{"compound": "Ge on Ti's site in amorphous TiB2", "system": "mean over sites", "method": "DFT (r2SCAN)", "remark": "not checked against measurements; a learned potential made the glass", "substitutional formation energy referenced to bulk Ge and bulk Ti [eV]": 3.82}
{"compound": "Al7BN8", "space_group": "Cm", "system": "scandium-for-aluminum substitution, alloy with ordered site occupancy, 4b crystallographic site with 4 adjacent nitrogen atoms, 1.90 Å away on average", "method": "DD-RSH-CAM", "remark": "less sure for a partly filled d or f shell", "(0/2+) charge transition level above the VBM [eV]": 1.32, "(0/2+) charge transition level below the CBM [eV]": 4.58, "(-/0) charge transition level above the VBM [eV]": 5.03, "(-/0) charge transition level below the CBM [eV]": 0.86}
{"compound": "protonolysis reaction Ta(CH3O)I4(g) + CH3OH(g) → Ta(CH3O)2I3(g) + HI(g)", "method": "transition-state theory with Eckart tunneling on ωB97M-V//ωB97X-D3(BJ)", "remark": "this method missed its lab check on rates", "log₁₀ of the second-order rate constant (cm³ molecule⁻¹ s⁻¹) in the infinite-pressure limit at 100 °C": -13.8, "log₁₀ of the second-order rate constant (cm³ molecule⁻¹ s⁻¹) in the infinite-pressure limit at 200 °C": -14.0, "log₁₀ of the second-order rate constant (cm³ molecule⁻¹ s⁻¹) in the infinite-pressure limit at 300 °C": -14.1, "log₁₀ of the second-order rate constant (cm³ molecule⁻¹ s⁻¹) in the infinite-pressure limit at 400 °C": -14.2}
{"compound": "diffusion of the interstitial C along the coincidence interface of tetragonal MoSi2(110) with Si-terminated 3C-SiC(111)", "system": "4:9 coincidence cell, rotation angle 0.1°, SiC strained by -2% and -2.3%", "method": "DFT (r2SCAN)", "remark": "this method missed its lab check; an idealized interface", "activation energy for migration along [-111] [eV]": 2.62, "in-plane diffusion barrier normal to [-111] [eV]": 2.99, "excess migration barrier over bulk for the easiest direction [eV]": 2.10, "migration barrier in the easiest direction minus the bulk's, plus the segregation energy [eV]": -2.58}